crystal; space group; system; method; remark; result; expt.
rhombohedral TiCrC2; R-3m, no. 166; -; DFT (PBE); doubtful; "density of electronic states g(E) within roughly 0.2 eV on either side of the Fermi level 0.503 states/eV per atom; average Fermi velocity 2.772 10⁵ m/s"; -
theta-alumina(001) surface; C2/m, no. 12; slab thickness = 16.4 Å; rigid-ion Morse (force field); -; surface energy 2.47 J/m^2; Al2O3 (phase not stated): mean surface energy 0.905 J/m² (polycrystal)
CuPt-type In0.5Ga0.5As(11-20) surface; -; slab thickness = 8.4 Å; MACE-MPA-0 (machine-learned potential); -; surface energy 0.45 J/m^2; -
CuAu-ordered GaSb0.5As0.5; P-4m2, no. 115; selenium substitutional on antimony (SeSb), 1 out of 8; DFT (PBE); -; computed ε(lowest unoccupied) − ε(highest occupied) 0.000 eV; -